Simulation summary

Ca3Ga3TaSi2O14 in P321 by r2SCAN, harmonic => r2SCAN frequency of the lowest optical mode at Γ (negative values denote imaginary frequencies) 46 cm^-1, frequency of the top phonon branch at Γ at the r2SCAN level, ignoring LO-TO splitting 998 cm^-1, ω_min at cell-doubling q-points (r2SCAN, negative if imaginary) 36 cm^-1, wavenumber of the largest imaginary mode at the r²SCAN level (written as negative, 0 if absent) 0 cm^-1, r²SCAN maximum phonon frequency ω_max 1041 cm^-1, centre of gravity of the r²SCAN vibrational density of states 407 cm^-1